Calculated properties

| Formula | Space group | Case | Theory | Remark | Result | experiment |
|---|---|---|---|---|---|---|
| L12 MnNi3 | No. 221 | - | GGA-PBE | - | density of states within about 0.2 eV of the Fermi level 1.045 states/eV per atom; spin polarisation near the Fermi level 10.39 %; largest spin moment on one atom 3.032 μB | ordered moment = 3.18 μB (Cu3Au type, ordered, for Mn, 298 K, neutron diffraction) |
| Ta2Si | No. 140 | - | MS2 | - | density of states within about 0.2 eV of the Fermi level 0.549 states/eV per atom | - |
| TaGe2Sb | No. 160 | (0001)-plane biaxial strain: +3% | GGA-PBEsol | - | density of states within about 0.2 eV of the Fermi level 0.516 states/eV per atom; mean Fermi velocity 3.591 10⁵ m/s; energy relative to the unstrained cell 13.51 meV/atom; mean in-plane stress, positive in tension 3.565 GPa | - |
| ordered W0.5Mo0.5 | No. 65 | - | rSCAN | - | density of states within about 0.2 eV of the Fermi level 0.494 states/eV per atom | - |
| ZnB2CSi | No. 31 | P = 6 GPa | GGA-PBEsol | - | density of states within about 0.2 eV of the Fermi level 0.153 states/eV per atom | - |
| CuCoRu2 | No. 47 | (001)-plane biaxial strain: +1.5% | GGA-PBEsol | doubtful | density of states within about 0.2 eV of the Fermi level 1.377 states/eV per atom; mean Fermi velocity 2.951 10⁵ m/s; energy relative to the unstrained cell 6.279 meV/atom; mean in-plane stress, positive in tension 5.404 GPa | - |
| BaSi2 | No. 166 | lattice parameters set to CaSi2 values | GGA-PBEsol | doubtful: the cells may differ in a second way, such as a distortion that only some of them made, so their differences needn't come from the stated change | density of states within about 0.2 eV of the Fermi level 0.245 states/eV per atom | - |
| La2RuGaO6 | I4/m | - | GGA-PBEsol | - | density of states within about 0.2 eV of the Fermi level 0.464 states/eV per atom; spin polarisation near the Fermi level -92.56 %; largest spin moment on one atom 0.720 μB | - |
| VSmO3 | No. 221 | - | GGA-PBEsol | - | density of states within about 0.2 eV of the Fermi level 2.014 states/eV per atom; spin polarisation near the Fermi level 82.03 %; largest spin moment on one atom 5.399 μB | - |
| AuPd | No. 166 | under uniaxial strain of -1.2% in the [1-100] direction | rev-vdW-DF2 | doubtful: the average over energy may be far from the value at the Fermi level itself, and can even change the other way | density of states within about 0.2 eV of the Fermi level 0.668 states/eV per atom | - |
| LaFe3Sn2 | P6/mmm | on the lattice of LaRu3Sn2 | PBE+rVV10L | - | density of states within about 0.2 eV of the Fermi level 1.018 states/eV per atom; spin polarisation near the Fermi level -19.12 %; largest spin moment on one atom 2.433 μB | - |
| δ-HfN | - | (001)-plane biaxial strain: +1.5% | WC | - | density of states within about 0.2 eV of the Fermi level 0.301 states/eV per atom; mean Fermi velocity 10.88 10⁵ m/s | - |
| CoFeSeTe | - | nanosheet | rSCAN | doubtful | density of states within about 0.2 eV of the Fermi level 0.444 states/eV per atom | - |
| rock salt LaS | - | - | GGA-PBEsol | - | density of states within about 0.2 eV of the Fermi level 0.547 states/eV per atom; mean Fermi velocity 7.217 10⁵ m/s; melting point 2599 K | melting point = 2330 °C |
| SnGe2 | Pnnm | - | LDA (VWN) | - | density of states within about 0.2 eV of the Fermi level 0.513 states/eV per atom | - |
| V2Ti | No. 227 | lattice parameters set to HfV2 values | r²SCAN | - | density of states within about 0.2 eV of the Fermi level 1.612 states/eV per atom; spin polarisation near the Fermi level -39.58 %; largest spin moment on one atom 1.012 μB | - |